Crystal; Case; Method; Remark; Isotropic ²⁷Al hyperfine coupling a [MHz]; Axial ²⁷Al hyperfine coupling b (A∥ = a + 2b) [MHz]
aluminum nitride (AlN); complex formed by hafnium substituting for aluminum and an aluminum vacancy (Hf_Al–V_Al), charge -1, spin 1/2, about C1 symmetry, nucleus: Al with 4 N at 1.88 to 1.90 Å, 4.6 Å from the atom with the most spin; PBEsol on HSE06 geometries; the isotropic part lacks core polarization; 6.15; 1.19